DFT results

compound & symmetry & functional & result \\
\hline
orthorhombic Rh$_{2}$In & Pnma, #62 & r2SCAN & maximum ρλ over the transport axes 16.2 ×10⁻¹⁶ Ω m² \\
orthorhombic ZnPd$_{2}$AuO$_{6}$ & Cmmm, #65 & r2SCAN & theoretical energy gap 0.0 eV \\
Mn2Pt5Cu & I4/mmm & r2SCAN & cell volume per atom 15 Å^3/atom \\
Sc3SiC3 & Cmcm & r2SCAN & imaginary dielectric function ε$_{2}$ (interband only) at 0.5 eV 14; imaginary dielectric function ε$_{2}$ (interband only) at 0.75 eV 12; imaginary dielectric function ε$_{2}$ (interband only) at 1 eV 9.1; imaginary dielectric function ε$_{2}$ (interband only) at 1.25 eV 11; imaginary dielectric function ε$_{2}$ (interband only) at 1.5 eV 11; imaginary dielectric function ε$_{2}$ (interband only) at 2 eV 9.7 \\
orthorhombic AlRhSe$_{3}$ & Pnma, #62 & r2SCAN shifted to the HSE06 gap & theoretical optical absorption onset relative to E$_{g}$ 0.22 eV; direct absorption edge (α = 10 μm⁻¹) 2.50 eV; α$_{dir}$(589 nm) 0.00 per μm; theoretical maximum power conversion efficiency of a 0.5 μm thick solar cell from direct absorption 15.3 % \\
FeAl3 & Cmcm & r2SCAN & Fe 3d electron count per atom (filled states) 7.1; centroid of the occupied Fe 3d PDOS (E$_{F}$ = 0) -1.95 eV; Al 3p electron count per atom (filled states) 2.2; centroid of the occupied Al 3p PDOS (E$_{F}$ = 0) -4.16 eV \\
monoclinic Y$_{2}$Pt$_{2}$Ge & C2/c, #15 & r2SCAN & Ge 4p electron count per atom (filled states) 3.1; centroid of the occupied Ge 4p PDOS (E$_{F}$ = 0) -3.33 eV \\
orthorhombic Sc$_{3}$As & Pnma, #62 & r2SCAN & density of states at the Fermi energy 0.53 per eV per atom \\